First-principles data

| Crystal | Space group | Method | Pressure derivative of the band gap [meV/GPa] | Calculated dE_g/d ln V [eV] | Calculated V(∂Eg^dir/∂V) [eV] | Slope of ln(magnetic moment) vs. ln(volume) | Modulus of hydrostatic compression [GPa] |
|---|---|---|---|---|---|---|---|
| Zn2FeCr3O8 | R-3m | r2SCAN+U | -5.7 | 1.11 | 1.11 | 0.18 | 195 |
| Bi3CrSe6 | P2_1/m | r2SCAN+rVV10 | -18.0 | 0.64 | -0.29 | 0.24 | 35.5 |